Crystal & System & Method & Remark & ¹⁷O quadrupole coupling C_Q (eQV_zz/h) [MHz] \\
\hline
amorphous In-Zn oxide (In:Zn = 2:1) & O atom (bonded to 3 In and 1 Zn; 3.62 Å from the defect) at an O vacancy with one H 3.1 Å away (charge -1; as H on metal; the missing O was bonded to 3 In; the metals nearest to the vacant site are In at 1.5 Å, In at 2.1 Å, In at 2.4 Å, Zn at 2.4 Å and In at 3.6 Å) & HSE06 on r2SCAN geometries & such values missed their lab check; a learned potential made the glass; it may ionize in a larger cell; metals trap two of the electrons, and in HSE06 such forms are almost never as stable as charge +1; includes a lasting rearrangement of the glass & 3.04 \\
amorphous indium gallium oxide with an atomic In:Ga ratio of 2:1 & O atom (bonded to 2 In and 2 Ga; 3.00 Å from the defect) at an O vacancy holding one H (charge -1; as H on metal; the missing O was bonded to 2 In and 1 Ga; nearest metals Ga at 1.9 Å, In at 2.1 Å, In at 2.3 Å, In at 3.2 Å and Ga at 3.3 Å) & HSE06 on r2SCAN geometries & such values missed their lab check; a learned potential made the glass; metals trap two of the electrons, and in HSE06 such forms are almost never as stable as charge +1; the sign means little, as η is near 1 & -4.66 \\